First-principles data

DFT-r2SCAN predicts that the ruthenium cobalt nickel silicide RuCo2NiSi8 in C2/m, No. 12 (-1% biaxial strain in the (100) plane) has a d_max from Co to its first coordination shell of 2.320 angstrom and an out-of-plane strain normal to (100) of 0.961 %. MACE-MPA-0 (machine-learned potential) predicts that PdPb4 intermetallic in Ccce, No. 68 has a mean atomic volume of 28.6 Å³/atom. DFT-PBEsol predicts that Hg2BrI in I4mm, No. 107 has a calculated E_gap of 1.38 eV. AM05 gives TlMgLaMoO6 in F-43m a calculated minimum vertical band gap of 1.685 eV.